Nb4Ta3 [R3m, No. 160] was studied in SevenNet-0 (machine-learned potential), where its shear modulus (Hill average) equals 9.11 GPa, its Young's modulus (Hill average) equals 26.90 GPa, its elastic constant C11 equals 193.2 GPa, its elastic constant C12 equals 172.1 GPa, its elastic constant C13 equals 182.6 GPa and its elastic constant C33 equals 190.7 GPa.

Within SevenNet-l3i5 (machine-learned potential), BaTa2As2O11 [R-3m] is found to have a shear modulus (Hill average) of 42.94 GPa, a Young's modulus (Hill average) of 107.6 GPa, an elastic constant C11 of 171.8 GPa, an elastic constant C12 of 71.48 GPa, an elastic constant C13 of 36.98 GPa and an elastic constant C33 of 81.10 GPa.

Within MACE-MPA-0 (machine-learned potential), Mg3Ru2Ti3 [P-62m, No. 189] is found to have a shear modulus (Hill average) of 43.62 GPa, a Young's modulus (Hill average) of 113.7 GPa, an elastic constant C11 of 156.1 GPa, an elastic constant C12 of 72.48 GPa, an elastic constant C13 of 56.56 GPa and an elastic constant C33 of 184.8 GPa.

BrCaO6Rh [P312, No. 149] (lattice fixed to that of SrRhO6Br) was studied in MACE-MPA-0+D3(BJ) (machine-learned potential), where its shear modulus (Hill average) equals 25.45 GPa, its Young's modulus (Hill average) equals 63.86 GPa, its elastic constant C11 equals 115.3 GPa, its elastic constant C12 equals 41.59 GPa, its elastic constant C13 equals 14.11 GPa and its elastic constant C33 equals 55.84 GPa.

Within SevenNet-0 (machine-learned potential), Ca2TaIr4Si3 [P-4m2] is found to have a shear modulus (Hill average) of 37.58 GPa, a Young's modulus (Hill average) of 104.8 GPa, an elastic constant C11 of 200.3 GPa, an elastic constant C12 of 146.3 GPa, an elastic constant C13 of 142.1 GPa and an elastic constant C33 of 237.7 GPa.

Cd4GeTe5 [R-3m] was studied in SevenNet-l3i5 (machine-learned potential), where its shear modulus (Hill average) equals 19.39 GPa, its Young's modulus (Hill average) equals 51.27 GPa, its elastic constant C11 equals 74.10 GPa, its elastic constant C12 equals 34.12 GPa, its elastic constant C13 equals 36.13 GPa and its elastic constant C33 equals 70.88 GPa.

Within PET-OMat-S (machine-learned potential), Cd3Nb4 [I4/mmm, No. 139] is found to have a shear modulus (Hill average) of 32.31 GPa, a Young's modulus (Hill average) of 86.80 GPa, an elastic constant C11 of 137.2 GPa, an elastic constant C12 of 116.1 GPa, an elastic constant C13 of 67.38 GPa and an elastic constant C33 of 97.75 GPa.

Rb4Sb4TiZr [I222, No. 23] was studied in PET-OMat-S (machine-learned potential), where its shear modulus (Hill average) equals 5.84 GPa, its Young's modulus (Hill average) equals 15.57 GPa, its Poisson's ratio (Hill average) equals 0.333, its longitudinal speed of sound in a polycrystal equals 2.503 km/s, its transverse speed of sound in a polycrystal equals 1.253 km/s and its elastic Debye temperature equals 119.3 K.

Within MEAM (force field), Al4NiTi [P-1, No. 2] is found to have a shear modulus (Hill average) of 43.49 GPa, a Young's modulus (Hill average) of 116.1 GPa, a highest zone-centre vibration of the computed cell of 420.9 cm⁻¹, an energy relative to the F222 order of -80.49 meV/atom, a Poisson's ratio (Hill average) of 0.334 and a longitudinal speed of sound in a polycrystal of 6.710 km/s.

Within PET-MAD-S 1.6 (machine-learned potential), Mo6Ta [R-3m, No. 166] is found to have a shear modulus (Hill average) of 93.44 GPa, a Young's modulus (Hill average) of 238.1 GPa, an energy relative to the I4/mmm structure of -2.74 meV/atom, a Poisson's ratio (Hill average) of 0.274, a longitudinal speed of sound in a polycrystal of 5.175 km/s and a transverse speed of sound in a polycrystal of 2.889 km/s.

Within PET-OMat-S (machine-learned potential), Cu2KNaRb2Sb2 [Pm, No. 6] is found to have a shear modulus (Hill average) of 4.83 GPa, a Young's modulus (Hill average) of 12.96 GPa, a Poisson's ratio (Hill average) of 0.343, a longitudinal speed of sound in a polycrystal of 2.321 km/s, a transverse speed of sound in a polycrystal of 1.135 km/s and an elastic Debye temperature of 117.8 K.

Within SevenNet-0 (machine-learned potential), AuNb8 [I4/mmm, No. 139] is found to have a shear modulus (Hill average) of 9.20 GPa, a Young's modulus (Hill average) of 27.14 GPa, an elastic constant C11 of 203.6 GPa, an elastic constant C12 of 159.2 GPa, an elastic constant C13 of 159.8 GPa and an elastic constant C33 of 205.4 GPa.

Within MACE-MPA-0 (machine-learned potential), CdMg2MnSeTe3 [Pm, No. 6] (remark: not the ground state) is found to have a shear modulus (Hill average) of 12.71 GPa, a Young's modulus (Hill average) of 34.25 GPa, a Poisson's ratio (Hill average) of 0.347, a longitudinal speed of sound in a polycrystal of 3.568 km/s, a transverse speed of sound in a polycrystal of 1.726 km/s and an elastic Debye temperature of 180.1 K.

Ni7V [Fm-3m, No. 225] was studied in LDA (remark: doubtful), where its shear modulus (Hill average) equals 109.7 GPa, its Young's modulus (Hill average) equals 288.5 GPa, its elastic constant C11 equals 344.3 GPa, its elastic constant C12 equals 216.4 GPa, its elastic constant C44 equals 157.5 GPa and its Poisson's ratio (Hill average) equals 0.314.

Within LDA, Cl6Cs2RhTl [Fm-3m, No. 225] is found to have a shear modulus (Hill average) of 13.82 GPa, a Young's modulus (Hill average) of 36.28 GPa, an elastic constant C11 of 72.59 GPa, an elastic constant C12 of 12.13 GPa and an elastic constant C44 of 7.67 GPa.

WTa5Al2 [P-4m2] was studied in PET-OMat-S (machine-learned potential), where its shear modulus (Hill average) equals 68.15 GPa, its Young's modulus (Hill average) equals 182.5 GPa, its elastic constant C11 equals 281.8 GPa, its elastic constant C12 equals 157.9 GPa, its elastic constant C13 equals 128.5 GPa and its elastic constant C33 equals 310.8 GPa.